Crystal, Symmetry, System, Theory, Remark, Result
monoclinic gallia, -, "osmium-on-gallium substitution, on the Ga site with 6 O neighbours at a mean 2.00 Å, net spin 3 μB at charge +2 and 2 μB at charge +1", hybrid DFT (HSE06), such energies were too low in their lab check, vertical emission energy if radiative (electron capture at charge +2) 1.45 eV; vertical photoionization energy (electron release from charge +1) 3.19 eV
reaction H2* → 2 H* on Ni-terminated δ-Ni2Si(100) (axes b < a < c) precovered with 13.4 Si per nm², -, 1.05 nm² cell, optB88-vdW//rev-vdW-DF2, the same calculation in rev-vdW-DF2 missed its lab check on clean surfaces' barriers, activation barrier from the adsorbed reactant 0.86 eV; energy of the transition state relative to the gas-phase reactant 0.76 eV
an O vacancy with added 2 H near the interface of amorphous Hf0.5Zr0.5O2 on amorphous SiO2, -, 1.2 Å into the amorphous Hf0.5Zr0.5O2 from interface 1, HISS, one site in one model; a metastable level in HSE06; the passivant doesn't stay bonded at the defect; its depth differs with its charge; the same calculation in HSE06 missed its lab check, transition level above valence band of amorphous Hf0.5Zr0.5O2 (+3/+2) 1.25 eV
bare ruthenium (0001) substrate, -, "band of the antisymmetric Mo-F stretch of F bonded to Mo and Ru (the higher in wavenumber of 2 such; one mode per cell) at the reacting site after the step MoF6 → MoF5* + F*, 1.0 nm² cell", r²SCAN+rVV10, the product may have lower forms, mean length of the stretching bonds 2.002 Å; Cartesian force constant between the bond's two atoms (along the bond) 9.8 eV/Å²
amorphous Ga-Zn oxide (Ga:Zn = 2:1), -, "O atom (neighbours Ga at 1.90 Å (which has 4 O), Ga at 1.93 Å (5 O), Zn at 2.05 Å (6 O), Zn at 2.12 Å (4 O)), defect-free, quenched sample 1, 1 eV broadening, energy scale calibrated to ZnO's measured peak", LAK with a full core hole on r²SCAN geometries, not checked against measurements; a learned potential made the glass, peak cross-section of the O K-edge absorption (1st of 4 peaks) 1.01 Mb; peak cross-section of the O K-edge absorption (2nd of 4 peaks) 1.02 Mb; peak cross-section of the O K-edge absorption (3rd of 4 peaks) 0.87 Mb; peak cross-section of the O K-edge absorption (4th of 4 peaks) 0.52 Mb
the reaction Ir(EtCp)(chd)* → Ir(cyclo[CH2CHCHCHCHCH])(EtCp)* + H* on Ir(211) precovered with 7.7 NH per nm², -, "1.82 nm² cell, chd: 1,3-cyclohexadiene", r²SCAN+rVV10//rev-vdW-DF2, "the same calculation in rev-vdW-DF2 missed its lab check on clean surfaces' barriers; an adsorbate's ring lies on the surface, and has nearly left its metal", activation barrier from the adsorbed reactant 0.74 eV
"Ge(100)-(2×1), with one OH and one H on each dimer, and every OH on the same side of the row", -, "band of the O-H stretch of OH bonded to Ge (4 modes per cell), 1.3 nm² cell", r²SCAN+rVV10, not checked against measurements, "infrared intensity (per cell, field normal to the surface) 65 km/mol"
cubic diamond (carbon), -, "substitutional silicon atom complexed with interstitial carbon, charge +1, spin 1/2, about Cs symmetry, nucleus: C with 4 C at 1.48 to 1.58 Å, 2.18 Å from the atom with the most spin, mean of 2 alike", r²SCAN on HSE06 geometries, -, net spin on the atom (in its Voronoi cell) 0.020 electrons
gaseous PtCpMe3, -, name: (cyclopentadienyl)trimethylplatinum, ωB97M-V without VV10//ωB97X-D3(BJ), not checked against measurements, mean static electronic polarizability 19.8 Å³
Si–O scission by H₃PO₄(aq) + H₃O⁺(aq) in borosilicate glass modeled as the Si(OH)₃–OB(OH)₂ cluster, -, "3 further explicit waters, etchant at 1 mol/L, its parts already together, associative path", LC-ωPBE-D3(BJ)/SMD//B3LYP-D4, this method missed its lab check, "Gibbs energy barrier at 25 °C (largest rise from the reactants or any minimum reached first) 65.5 kJ/mol; log10 of the Eyring rate per bond in s⁻¹ (25 °C, 1 mol/L of preassociated etchant) 1.3"
cubic Al₃InAs₄, P4̄3m, "molybdenum interstitial, an ordered alloy", hybrid DFT (HSE06), a lower state may be missing; this method missed its lab check on levels, emission width at 300 K (hole capture at charge 0) 0.24 eV
gas-phase dissociative ionization e⁻ + AsH(NEt2)2 → AsH(NEt2) + NEt2⁺ (rearranged) + 2 e⁻, -, -, r²SCAN-D4//ωB97X-D3(BJ), not checked against measurements, thermochemical threshold energy at 0 K 7.17 eV
orthorhombic lead zirconium oxide, Pbam, germanium-on-zirconium substitution, hybrid DFT (HSE06), a further charge may be stable, lowest stable charge -2 e
reaction AlH(Cp)* → Al(Cp)* + H* on Al-terminated Ni2Al3(10-11), -, -, rev-vdW-DF2, this method puts whole depositions too far uphill, reaction energy (each species adsorbed separately) -0.02 eV
Br-terminated Si(100)-(2×1) (one Br per dimer atom), -, "etch step (*Si)2(*SiBr)SiBr + HF(g) → (*Si)2SiBrF + *SiHBr (HF breaking the Si-Si dimer bond), 1.18 nm² cell", rev-vdW-DF2//r²SCAN+rVV10, r2SCAN+rVV10 missed its lab check on barriers, activation barrier (from the adsorbed state) 1.83 eV; transition-state energy (relative to the separated reactants) 1.65 eV; reverse barrier 1.81 eV; overall barrier (largest rise from any state to a later one) 1.83 eV
single Nb adatom on β-Si3N4(10-10) with 4.5 NH2 and 4.5 NH per nm², -, unreacted with the surface, rev-vdW-DF2, the same calculation in r2SCAN+rVV10 missed its lab check; rests on an intact structure that is metastable against reacting with the surface; the program warned about an electronic state, binding energy against the free atom (positive if bound) 1.82 eV